Computed values

r²SCAN predicts that AgSi23 [No. 223] has a plasma frequency of 1.78 eV, a rms Fermi velocity of 5.27 ×10⁵ m/s and a resistivity times mean free path of 82.2 ×10⁻¹⁶ Ω m². r2SCAN+U+rVV10 predicts that Cs2TlCrI6 [No. 225] has a formation energy of -1.1 eV/atom. r²SCAN gives Mg8Rh2In [No. 12] a reflectance (450 nm) of 69 %, a reflectance (550 nm) of 69 %, a reflectance (633 nm) of 72 % and a reflectance (650 nm) of 72 %. r2SCAN+rVV10 predicts that CuZn2SnSe4 [No. 121] (remark: metallic, and in good metals electrons carry most of the heat) has a bulk over shear modulus of 5.38, a longitudinal sound speed of 3.72 km/s, a transverse sound speed of 1.44 km/s, a mean sound speed of 1.63 km/s, a Debye temperature of 168 K and a minimum lattice thermal conductivity of 0.44 W/(m K). r²SCAN gives IrCu4Zn5 [No. 123] a shear modulus of 52.9 GPa, a Young's modulus of 142 GPa, a Poisson ratio of 0.34, a density of 10.1 g/cm³, a hydrostatic bulk modulus of 149 GPa and a universal anisotropy index of 4.3. r2SCAN+rVV10 gives Ba3Sr3As4P2 [No. 189] a bulk over shear modulus of 1.84, a longitudinal sound speed of 4.05 km/s, a transverse sound speed of 2.28 km/s, a mean sound speed of 2.53 km/s, a Debye temperature of 237 K and a minimum lattice thermal conductivity of 0.47 W/(m K). r2SCAN+rVV10 gives LaBiSe3 [P21/m] an electrons per atom (filled shells, La 5d) of 1.8, an electrons per atom (filled shells, La 4f) of 0.2, a band centre from the valence band top (filled shells, La 4f) of -1.42 eV, an electrons per atom (filled shells, Bi 6s) of 2.0, a band centre from the valence band top (filled shells, Bi 6s) of -10.38 eV and an electrons per atom (filled shells, Bi 6p) of 2.3. r2SCAN+rVV10 predicts that Ba3MgUS6 [No. 167] has a mean Bader charge (Ba) of 1.48 e, a mean Bader charge (Mg) of 1.69 e, a mean Bader charge (U) of 2.07 e and a mean Bader charge (S) of -1.37 e.